Computed values

With r²SCAN, we obtain for Vac<sub>Ga</sub><sup>0</sup> (site 1 of 4) in InGa<sub>2</sub>As<sub>3</sub> (space group P3m1, trigonal) (36-site supercell, all Δμ = 0 relative to the elemental phases) a defect formation enthalpy ΔH<sub>f</sub> of 3.6 eV.

Calculations on As substituting for Si (next to 2 Si, 3 Ti and 4 Zr) in ZrTiSi2 (space group Pmc21) (1 in 16) with GGA-PBE (remark: doubtful: it includes the strain energy of another functional's geometry) yield a ΔE<sub>sub</sub> of 0.3 eV.